magnesium-doped ZnS, rocksalt phase, doping level 16.7% of cation sites, stress-free, one quasi-random Zn40Mg8S48 cell / r2SCAN+rVV10 / effective coordination number (ECN) of Zn 5.9 / average bond distance of Zn to its bonded neighbors 2.523 angstrom / effective coordination number (ECN) of Mg 6.0 / average bond distance of Mg to its bonded neighbors 2.572 angstrom / effective coordination number (ECN) of S 5.9 / average bond distance of S to its bonded neighbors 2.531 angstrom